Calculated properties

compound  symmetry  method  result
Yb₃AuIn₃Ge₂  P6̄2m, No. 189  DFT (r2SCAN)  electron occupation of the 4p subshell per germanium atom 2.9; centroid of the occupied Ge 4p PDOS (E_F = 0) -2.82 eV
Ti₃Rh₄Au  P4/mmm, No. 123  DFT (r2SCAN)  minimum titanium–rhodium bond distance d_min 2.59 Å; minimum rhodium–gold bond distance d_min 2.80 Å
CoGa₂O₄  P4₁22, No. 91  r2SCAN+U  ⟨q_Bader⟩(Co) 1.39 e; ⟨q_Bader⟩(Ga) 1.97 e; ⟨q_Bader⟩(O) -1.33 e
RbYSi₂O₆  C2/c, No. 15  DFT (r2SCAN)  ⟨q_Bader⟩(Rb) 0.85 e; ⟨q_Bader⟩(Y) 2.30 e; ⟨q_Bader⟩(Si) 3.32 e; ⟨q_Bader⟩(O) -1.63 e
Cs₂UNp₂S₆  C2/m, No. 12  r2SCAN+rVV10  effective density of states for holes at room temperature 5.3e+19 cm^-3; energy separation to the next valence band of the same spin 0.26 eV; separation of the valence-band edges of the two spin channels 2.20 eV
MgPd₁₄Sb  P4/mmm, No. 123  DFT (r2SCAN)  minimum magnesium–palladium bond distance d_min 2.77 Å; first-neighbor distance r(Pd–Pd) 2.77 Å; minimum palladium–antimony bond distance d_min 2.78 Å
V4C3As  P63/mmc  DFT (r2SCAN)  unscreened Drude plasma energy 3.18 eV; position of the lowest plasmon resonance 12.99 eV; −Re(ε)/Im(ε) at a wavelength of 633 nm 0.27; solar absorptivity of the opaque material 39 %; luminous transmittance of a 10 nm thick film 25 %; hyperbolic spectral bandwidth Δ(ħω) 0.00 eV
Ag₃Pd₃Se₈  R3̄m, No. 166  DFT (r2SCAN)  electron occupation of the 4d subshell per silver atom 9.7; centroid of the occupied Ag 4d PDOS (E_F = 0) -4.40 eV; electron occupation of the 4d subshell per palladium atom 8.7; centroid of the occupied Pd 4d PDOS (E_F = 0) -3.98 eV; electron occupation of the 4p subshell per selenium atom 4.4; centroid of the occupied Se 4p PDOS (E_F = 0) -3.40 eV
C18H18N4O4  P-1  r2SCAN+rVV10 shifted to the HSE06 gap  direct absorption edge (α = 1 μm⁻¹) 3.43 eV; calculated absorption edge offset above E_g 0.04 eV; direct absorption edge (α = 10 μm⁻¹) 3.75 eV; 589 nm absorption coefficient due to k-conserving transitions 0.00 per μm; limiting efficiency of a 0.5-micrometre-thick solar cell based on the direct absorption spectrum 1.5 %
MgPo₂  Pa3̄, No. 205  r2SCAN+rVV10  electric field gradient (EFG) V_zz at magnesium nuclei 0.28 ×10²¹ V/m²; electric field gradient asymmetry η at the magnesium nucleus 0.00; size of the Mg NMR quadrupolar coupling C_Q 1.34 MHz; highest Mg NQR frequency 0.401 MHz; electric field gradient (EFG) V_zz at polonium nuclei 150 ×10²¹ V/m²; electric field gradient asymmetry η at the polonium nucleus 0.00
BaSnBi  Immm, No. 71  r2SCAN+rVV10  electron occupation of the 5p subshell per barium atom 6.0; centroid of the occupied Ba 5p PDOS (E_F = 0) -14.28 eV; electron occupation of the 5s subshell per tin atom 1.6; centroid of the occupied Sn 5s PDOS (E_F = 0) -7.01 eV; electron occupation of the 5p subshell per tin atom 3.0; centroid of the occupied Sn 5p PDOS (E_F = 0) -2.35 eV
Sr2LaAg3  Cmmm  DFT (r2SCAN)  ρλ product along the least favorable axis 23.0 ×10⁻¹⁶ Ω m²
Gd₃MnI₃  P2₁/m, No. 11  r2SCAN+rVV10  net magnetic moment μ 0.0 μB per atom
CuAuZn₂  Pmmn, No. 59  DFT (r2SCAN)  reflectivity (450 nm) 43 %; reflectivity (550 nm) 79 %; reflectivity (633 nm) 84 %; reflectivity (650 nm) 85 %
SrSb₂O₄  C2/m, No. 12  r2SCAN+rVV10  m*_h,b 0.81 m0; hole mass 3° off the c-axis 2.8 m0; hole eff. mass (3° from bc-plane normal) 8.6 m0
Y₂Mn₁₂GaGe₁₁  P6mm, No. 183  DFT (r2SCAN)  ρλ product along the least favorable axis 90.2 ×10⁻¹⁶ Ω m²; spin polarisation of the current -7 %